{"formula": "alpha-quartz SiO2", "sg": "#154", "case": "Cr_Si defect, charge -1, spin 3/2, about C2 symmetry, nucleus: O with 1 Si at 1.58 Å and 1 Cr at 1.83 Å, 1.83 Å from the atom with the most spin, mean of 2 alike", "xc": "r2SCAN on HSE06 geometries", "remark": "in a test radical the isotropic part was over 25% off the all-electron value", "¹⁷O isotropic hyperfine coupling constant [MHz]": -1.27, "electron–nuclear dipolar coupling constant T for ¹⁷O (A∥ = A_iso + 2T) [MHz]": 1.85}